Calculated properties

At the optB88-vdW//rev-vdW-DF2 level, the reaction Mo(CH2CHCH2)4(g) + (CH3)3CNH2(g) → Mo(s) + 14/3 CH3CHCH2(g) + CH3CN(g) (remark: this method missed its lab check, putting depositions too far uphill) shows a reaction energy (electronic) of 0.53 eV, a reaction free energy at 200 °C with each gas at 1 bar of -3.28 eV, a reaction free energy at 300 °C with each gas at 1 bar of -4.02 eV and a reaction free energy at 400 °C with each gas at 1 bar of -4.74 eV.
According to r2SCAN+rVV10//rev-vdW-DF2, the reaction RuOF4(g) + 3 H2(g) → Ru(s) + H2O(g) + 4 HF(g) (remark: this method missed its lab check, putting depositions too far uphill) has a reaction energy (electronic) of -4.87 eV, a reaction free energy at 200 °C with each gas at 1 bar of -5.29 eV, a reaction free energy at 300 °C with each gas at 1 bar of -5.47 eV and a reaction free energy at 400 °C with each gas at 1 bar of -5.64 eV.